When a V3Pt/GaN(0001) stack is calculated with r2SCAN with HSE06 band edges (remark: this method failed its lab check), the Ec − EF at the interface is 0.54 eV and the EF − Ev at the interface is 2.61 eV.

We ran r2SCAN+rVV10 with HSE06 band edges on a SrTiO3(110)/Sb2S3(100) stack and found that its VBO (film − the substrate) is -1.16 eV and its CBO (film − the substrate) is 0.39 eV.

When a-SiO2/largely crystalline HfO2 with a dipole layer of mixed oxide, 50% P plus 50% V, dosed at 10.9×10¹⁴ cations cm⁻² is calculated with r2SCAN with HSE06's opening (remark: a learned potential made the glass; this method failed its lab check), the calculated band gap Eg of the slab is 2.676 eV.

When Ti3SiC2(0001) on a Ga2AsP(100) [zincblende (110)] substrate is calculated with r2SCAN+rVV10, the shortest interfacial contact distance is 2.39 Å and the interface dipole potential is 0.39 eV.

When GaN covered by amorphous Y0.5Zr0.5O1.5N0.17 is calculated with dielectric-dependent PBE0 (remark: a learned potential made the glass), the calculated energy gap of the insulator is 4.931 eV.

When P21/m V2O5(001) on P63/mmc MoS2(0001) is calculated with r2SCAN+rVV10 with HSE06 band edges, the VBO (film − the substrate) is -2.29 eV and the CBO (film − the substrate) is -0.90 eV.

We ran r2SCAN+rVV10 on Ru(0001) on La2O3(0001) (A-type sesquioxide structure) (remark: this method failed a lab check: a work of adhesion's change between two substrates) and found that its W_sep is 1.36 J m⁻², its Wad (capped at 2γ_metal) is 1.36 J m⁻² and its equilibrium contact angle is 126 °.

We ran r2SCAN+rVV10 with HSE06 band edges on Ti2AlN(0001) on a KAs(010) substrate (remark: this method failed a lab check: a barrier's change between two metals on one substrate) and found that its Ec − EF at the interface is 1.05 eV and its EF − Ev at the interface is 0.29 eV.

When La10Si8O3(10-10) on a rhombohedral MoS2(0001) substrate is calculated with r2SCAN+rVV10 (remark: this method failed a lab check: work of separation), the W_sep is 0.87 J m⁻².

We ran DFT (r2SCAN) on a Ti5Sn3/AlN(000-1) stack and found that its energy per unit interface area is 1.95 J m⁻².

We ran r2SCAN+rVV10 on Ni3P(110) on a GaSb(110) substrate (remark: this method failed a lab check: work of separation) and found that its W_sep is 1.57 J m⁻².

We ran r2SCAN+rVV10 with HSE06 band edges on Ti2GaC(0001) on a SmSI(0001) substrate (remark: this method failed a lab check: a barrier's change between two metals on one substrate; 4f levels left out) and found that its Ec − EF at the interface is 0.68 eV and its EF − Ev at the interface is 2.49 eV.